Crystal	Symmetry	Case	Functional	Remark	Result
RuCo3Si4 (ruthenium cobalt silicide)	R3	Al_Si defect (next to 6 Co, 1 Ru and 6 Si), with 6.25% aluminum	DFT-PBEsol	doubtful	DOS within ~0.4 eV of EF 0.552 states/eV per atom; spin polarisation in the vicinity of the Fermi level -22.64 %
Ge2MoSi4W2	Fmm2	substitutional vanadium impurity at the tungsten site (next to 2 Ge and 8 Si), 1 out of 6	DFT-PBEsol	-	DOS within ~0.4 eV of EF 0.229 states/eV per atom
PtPdGe2 (platinum palladium germanide)	Pmn2_1	-	vdW-DF-cx	-	DOS within ~0.4 eV of EF 0.281 states/eV per atom
CGe3Si4	P-43m	P_Si defect, 1 out of 16	GFN1-xTB (tight binding)	-	DOS within ~0.4 eV of EF 0.207 states/eV per atom
NaTiO2 (sodium titanium oxide)	R3m	V_O^0 defect (3-fold site), 28-atom supercell	DFT-PBEsol	-	DOS within ~0.4 eV of EF 0.444 states/eV per atom
Ti2NbCN2	P3m1	-	DFT-PBEsol	-	DOS within ~0.4 eV of EF 0.384 states/eV per atom
Ag5HgSn2 intermetallic	Pm	In_Sn defect (site 1 of 2), 1 out of 8	DFT (LDA)	-	DOS within ~0.4 eV of EF 0.262 states/eV per atom
V2TaTiC4	P2/c	Cr substituting for V (site 2 of 2), 12.5% Cr	DFT (r2SCAN)	-	DOS within ~0.4 eV of EF 0.390 states/eV per atom; spin polarisation in the vicinity of the Fermi level 0.52 %; net spin magnetisation per cell 2.483 Bohr magnetons; largest single-site spin moment (m_max) 1.915 Bohr magnetons